Simulation summary

| Crystal | System | Theory | Remark | Result |
|---|---|---|---|---|
| a free-standing (101) film of 8 cation layers cut from polar orthorhombic (Pca21) ZrO2 | polar axis c, with 3 HCl taken up on each face per 37 Å² cell | one-shot HSE06 on r²SCAN+rVV10 orbitals and geometries | this method missed its lab check; it may have no barrier to the lower form; sensitive to the arrangement of H; only metastable; the k-mesh can miss a band edge | depth of the bulk valence band maximum below the vacuum level of the positive polar face 9.37 eV; bulk-referenced IP on the negative side of the polarization 9.74 eV |
| wurtzite ZnO (10-10) slab model (space group P63mc, 6 cation layers, no substrate) | 2×1 cell, with 1 × (O replaced by 2 Cl) on each face per 34 Å² cell | r²SCAN+rVV10 | not checked against measurements; the k-mesh can miss a band edge | mean IE of the two faces 7.12 eV; mean electron affinity of the two faces 5.61 eV; calculated bandgap (counting any surface states) 1.51 eV |